DFT results

ScCu2Zn [Fm-3m] was studied in r2SCAN, where its elastic tensor component C11 equals 140 GPa, its elastic tensor component C12 equals 98.1 GPa and its elastic tensor component C44 equals 45.9 GPa.

Within r2SCAN, Cr1 Mn1 Ta1 W1 [F4̄3m] is found to have an elastic tensor component C11 of 531 GPa, an elastic tensor component C12 of 148 GPa and an elastic tensor component C44 of 103 GPa.

Pd2Al [Pnma] was studied in r2SCAN, where its elastic tensor component C44 equals 65.1 GPa, its elastic tensor component C55 equals 37.7 GPa and its elastic tensor component C66 equals 76.3 GPa.

Within r2SCAN+rVV10, Ta2VSe4S2 [R3m] is found to have an elastic tensor component C11 of 167 GPa, an elastic tensor component C12 of 50.4 GPa, an elastic tensor component C13 of 10.1 GPa, an elastic tensor component C33 of 50.2 GPa, an elastic tensor component C44 of 10.2 GPa and an elastic tensor component C14 of 0.7 GPa.